Task: estimate the DFT (PBEsol) result for interstitial F at the (211) twin boundary in θ-CuAl2 (1 solute atom per 0.74 nm²) (remark: not checked against measurements).
Answer: segregation energy at the most stable site, relative to an interstitial site in bulk CuAl$_{2}$ (negative = favourable) -0.43 eV